Computed values

HSE06 gives a native carbon interstitial next to a substitutional germanium dopant in cubic diamond (C) (charge +1, spin 1/2, about C1 symmetry, nucleus: C with 3 C at 1.52 Å and 1 Ge at 1.81 Å, 4.12 Å from the atom with the most spin) an isotropic ¹³C hyperfine coupling constant of 16.4 MHz, a ¹³C anisotropic hyperfine parameter b (A∥ = a + 2b) of 3.39 MHz, a Voronoi spin population of the atom of 0.026 electrons, a PAW-sphere s spin population of the atom of 0.003 electrons and a local p-channel spin population (PAW-sphere projection) of 0.017 electrons. RPBE predicts that phosphorus diffusion along the Σ5 (210)[001] symmetric tilt grain boundary in fcc rhodium (remark: the same calculation in r2SCAN missed its lab check) has a relative stability of substitutional P (energy above the lowest-energy P state there) of 0.18 eV, an energy of the P_Rh–V_Rh pair relative to the most stable P state there of 1.15 eV and a relative energy of the P interstitial or interstitialcy, referenced to the most stable P state there of 0.00 eV. r2SCAN gives an O atom (bonded to 4 In at 2.12 to 2.29 Å) in a-InGaZnO (In:Ga:Zn = 4:1:1) (defect-free quenched configuration #5) (remark: such values missed their lab check; a learned potential made the glass) a C_Q(¹⁷O) of -1.33 MHz and a quadrupolar asymmetry of 0.62. B3LYP-D4/C-PCM gives intermediate 1 in the scission of the Si-O bond of SiO2 (cluster model Si(OSiH3)F2-OSiH3) by H3PO4 in an aqueous medium (6 further explicit waters, etchant at 1 mol/L, associative path; at this point: adduct) a distance between the central Si and the leaving O of 1.686 Å. r2SCAN molecular dynamics gives the recoil ejection of Ge from the surface of clean (110) face of rutile GeO2 (kick along the outward normal to the Ge atom, which has 6 Ge-O bonds to the surface and lies 1.09 Å below the highest atom, 1.07 nm² cell at 0 K, one trajectory after a recoil of 9.053 eV, the departing fragment being the kicked atoms with any ligands that hung on them, less any that have broken away) (remark: may be off, as the trajectory didn't conserve energy well) a largest surface-ward force on the departing fragment of 7.15 eV/Å and a rise of the departing fragment at the peak restoring force of 0.41 Å. r2SCAN+rVV10 gives the reaction Ge2H6(g) → Ge2H5* + H* (dissociative adsorption) at the two atoms of one dimer (bare Ge and bare Ge) on Ge(001)-(2×1):Cl surface, apart from the reacting sites (2.56 nm² supercell) (remark: not checked against measurements) an E_ads before reaction (negative = bound) of -0.86 eV and a reaction energy ΔE, separated reactants → product of -1.97 eV. r2SCAN+rVV10 gives the band of the Hf-Cl stretch of Cl bonded to Hf (one mode per cell) at the reacting site after the step MoCl5 → MoCl4* + Cl* on HfO2(-111) (monoclinic, clean surface) (1.3 nm² surface cell) (remark: such values missed their lab check in r2SCAN+rVV10; the product may have lower forms; less sure, as it couples to atoms that were held) a harmonic frequency of 332 cm^-1. r2SCAN-D4/SMD//B3LYP-D4 predicts that H3PO4 attack on a Hf(OH)3-OHf(OH)3 cluster representing HfO2 with Hf–O bond rupture in aqueous medium (6 additional explicit waters, etchant concentration 1 mol/L, via initial coordination of the entering group to the metal) (remark: this method missed its lab check; no saddle was found, so a constrained structure stands in for it; includes the metal's uptake of water; the metal may hold too few waters; forms with a further bridge, which can be much lower, were left out) has a Gibbs free energy of TS2 (Hf–O bond cleavage) relative to the separated reactants at 25 °C of -112.5 kJ mol⁻¹. HSE06 on r2SCAN geometries predicts that a Ga atom (bonded to 4 O; 3.93 Å from the defect) at an O vacancy holding one H (charge -1; as H on metal; the missing O was bonded to 4 Zn; nearest metals Zn at 1.6 Å, Zn at 1.7 Å, Zn at 1.7 Å, Zn at 2.2 Å and Zn at 3.5 Å) in amorphous oxide of Ga and Zn in the atomic ratio 1:5 (remark: such values missed their lab check; a learned potential made the glass; metals trap two of the electrons, and in HSE06 such forms are almost never as stable as charge +1) has a quadrupole interaction constant C_Q of the ⁷¹Ga nucleus of 25.5 MHz. r2SCAN+rVV10 with HSE06 band edges predicts that interstitial Pt in trigonal Te [P3121] (with the pure elements as reservoirs) (remark: an unsure finite-size correction; a lower state may be missing; not checked against measurements) has a defect formation energy E^f for a mid-gap Fermi level of 0.57 eV and a lowest-formation-energy charge state at midgap of 0.00 e. r2SCAN gives Sr-Hf co-doped wurtzite AlN with 8.33% Sr and 8.33% Hf on the cation sites (zero stress, single Al40Sr4Hf4N48 SQS, lowest-energy unconstrained switching path found, 48 f.u. reversed) (remark: not checked against measurements) a polarisation switching barrier of 71.5 meV per formula unit. HSE06-D3(BJ)//r2SCAN+rVV10 gives the reaction Hf* + 4 F* + 4 HCl(g) → Hf vacancy + HfCl4(g) + 4 HF(g) at a top Hf atom (originally bonded to 6 F; already out on the surface, 6.3 Å from its lattice site) on surface-fluorinated monoclinic HfO2(-111) (F coverage: 18.3 atoms/nm²) (reconstructed surface, 1.31 nm² cell) (remark: r2SCAN+rVV10 missed its lab check on which materials etch; the surface has many rebuilt forms, and lower ones may exist; the surface is metastable, as it has a lower form) an overall reaction energy, normalised to the number of atoms removed of 2.96 eV. HSE06 on r2SCAN geometries predicts that an O atom (bonded to 3 Ga; 3.28 Å from the defect) at an O vacancy (charge 0; the missing O was bonded to 1 Ga and 2 Zn; nearest metals Zn at 1.4 Å, Ga at 1.7 Å, Zn at 1.9 Å, Ga at 3.1 Å and Ga at 3.4 Å) in amorphous oxide of Ga and Zn in the atomic ratio 1:1 (remark: such values missed their lab check; a learned potential made the glass) has a C_Q(¹⁷O) of 6.10 MHz. RPBE ΔSCF on r2SCAN+rVV10 geometries gives a C atom (in C4H10N; bonded to 2 H, N and C; one of 2 alike) of the adsorbed product of the step Ta(NtBu)(NEt2)3 → Ta(NtBu)(NEt2)2* + NEt2* on clean TiN(100) (θ = 0.86 nm⁻²) (remark: its lab check passed, but had no case like this; the product may have lower forms; the hole is probably overscreened in this small cell) a C 1s binding energy (referenced to the Fermi level, calibrated to one measured line) of 286.28 eV. HISS gives a germanium-site vacancy next to a germanium-site vacancy in zincblende Si0.5Ge0.5 [No. 216] (ordered compound, not a random alloy, M_tot(q = 0) = 0 μB, M_tot(q = -1) = 1 μB) (remark: the same atoms are lower as another defect; the spin is unsure; may be a broken-symmetry spin state; such values missed their lab check) a reorganization energy in charge state 0, from the optimized geometry of charge state -1 of 0.24 eV, a mean number of phonons emitted (Huang–Rhys factor) on relaxing in charge state 0 from the charge -1 geometry of 13, an energy of the effective phonon mode at charge 0, 1D configuration coordinate for the 0/-1 transition of 19 meV, a reorganization energy in charge state -1, from the optimized geometry of charge state 0 of 0.27 eV, a mean number of phonons emitted (Huang–Rhys factor) on relaxing in charge state -1 from the charge 0 geometry of 13 and an energy of the effective phonon mode at charge -1, 1D configuration coordinate for the 0/-1 transition of 21 meV. r2SCAN+rVV10//rev-vdW-DF2 gives the reaction Ni(CH2CHCH2)2* → Ni(CH2CHCH2)* + CH2CHCH2* on Si-terminated NiSi2(111) precovered with 7.8 Cl per nm² (1.15 nm² cell) (remark: the same calculation in rev-vdW-DF2 missed its lab check on clean surfaces' barriers; it may split as it lands; the surface itself rearranges; the layer rearranges into a higher form than its reference, and a lower one may exist) an activation energy from the adsorbed reactant of 1.06 eV. r2SCAN+rVV10 gives HfO2:Sn (Pca2₁, Sn on 6.25% of cation sites) (ε = +2% (biaxial), (111) film, Hf30Sn2O64 SQS supercell, uniform P reversal, oxygen moving across the cation planes via a Pbcm structure) (remark: this method missed its lab check; real films switch at far lower fields) a theoretical intrinsic coercivity from the steepest slope of the polarization-reversal path, forward of 17.3 MV/cm and a homogeneous-switching coercive field from the path's steepest slope, backward of 17.8 MV/cm. harmonic transition-state theory on r2SCAN+rVV10//rev-vdW-DF2 gives the reaction Si3H8* → SiH3SiH2* + SiH3* on Ni/Si-terminated NiSi(111) precovered with 1.9 (EtCp) per nm² (1.54 nm² cell) (remark: the same calculation in rev-vdW-DF2 missed its lab check on clean surfaces' barriers; the barrier may be too high, as the path starts above the reactants' lowest state; the saddle has no imaginary mode on a rigid slab; an earlier saddle may be higher) a log10 k_f(200 °C) in s⁻¹ of 3.7, a log10 k_f(300 °C) in s⁻¹ of 5.2, a log10 k_f(400 °C) in s⁻¹ of 6.2, a log₁₀(k_−1/s⁻¹), reverse step, per site with θ = 1 for each reacting adsorbate, T = 300 °C of -7.0 and a base-10 logarithm of the reaction probability per incident gas molecule at 300 °C, if not blocked by the layer of -5.5. r2SCAN+rVV10 predicts that a single Pd adatom on Ni(100) (remark: this method missed its lab check on barriers) has a hopping barrier along the easiest diffusion direction of 0.773 eV. ωB97M-V/SMD//B3LYP-D4 gives the reaction of NH2O⁻(aq) with the low-k SiOCH model cluster Si(OSiH3)2(OH)-CH3 that cleaves the Si–C bond (1 M etchant, 3 more waters treated explicitly, associative channel) (remark: this method missed its lab check; B3LYP-D4 and ωB97M-V disagree, so the saddle may be misplaced) a gas-phase electronic energy component of the Gibbs free energy of activation at 25 °C of 134.1 kJ mol⁻¹, a solvation contribution to the Gibbs free energy of activation (implicit solvent, 25 °C) of 3.9 kJ mol⁻¹, a ZPE part of the Gibbs barrier (25 °C) of -5.4 kJ mol⁻¹, a thermal enthalpy term in the activation free energy at 25 °C of -7.6 kJ mol⁻¹ and an entropy correction (-TΔS) to the Gibbs activation energy at 25 °C of 21.6 kJ mol⁻¹. PBEsol on rescaled r2SCAN geometries predicts that a free-standing wire, 1.35 nm across and running along [110], of CuAl2 [No. 140] (84-atom Al56Cu28 repeat unit, axial transport at 300 K) (remark: not checked against measurements) has a ballistic conductance G with a rigid -0.2 eV shift of the Fermi level of 7.85 G₀, a ballistic conductance G with a rigid +0.1 eV shift of the Fermi level of 8.28 G₀ and a ballistic conductance G with a rigid +0.2 eV shift of the Fermi level of 6.01 G₀. transition-state theory on PBEsol gives a single W adatom on two layers of pseudomorphic Ru on Cu(111) (remark: not checked against measurements; the adatom is partly embedded, or the surface buckles under it; probably depends on the cell's size; the added element's arrangement is assumed; the prefactor is assumed, and may be tenfold off) a single-path hopping rate in the most favorable direction at 25 °C of 4.5 s⁻¹, a single-path hopping rate in the most favorable direction at 100 °C of 1600 s⁻¹, a single-path hopping rate in the most favorable direction at 250 °C of 1.3e+06 s⁻¹ and a single-path hopping rate in the most favorable direction at 400 °C of 5.9e+07 s⁻¹. PBE0-D3(BJ)/SMD//B3LYP-D4 predicts that acid hydrolysis of the Si–N bond in the silicon nitride cluster model SiF3-NHSiH3 by H3O⁺ in aqueous solution (1 M etchant, 2 more waters treated explicitly, associative channel) (remark: this method missed its lab check) has a Gibbs energy change ΔG for forming the prereaction complex from the separated reactants at 25 °C of 31.1 kJ mol⁻¹, a first transition-state free energy referenced to the reactants at infinite separation (silicon–oxygen bond formation, 25 °C) of 53.1 kJ mol⁻¹, a free-energy difference at 25 °C (first intermediate, an adduct, minus separated reactants) of 49.6 kJ mol⁻¹, a ΔG of TS2 vs. separated reactants (H transfer, 25 °C) of 45.6 kJ mol⁻¹, a relative Gibbs energy of the adduct INT2 (25 °C, separated reactants as zero) of 6.9 kJ mol⁻¹ and a free energy of the Si–O bond-forming transition state TS3 relative to the isolated reactants at 25 °C of 28.2 kJ mol⁻¹. r2SCAN gives a Ga atom (bonded to 4 O; 3.26 Å from the defect) at an O vacancy (charge 0; the missing O was bonded to 1 In, 1 Ga and 1 Zn; nearest metals Ga at 1.6 Å, Zn at 1.8 Å, In at 2.5 Å, Zn at 3.2 Å and Ga at 3.3 Å) in a-InGaZnO (In:Ga:Zn = 1:2:1) (remark: such values missed their lab check; a learned potential made the glass) a quadrupole interaction constant C_Q of the ⁷¹Ga nucleus of -8.6 MHz and a quadrupolar asymmetry of 0.70.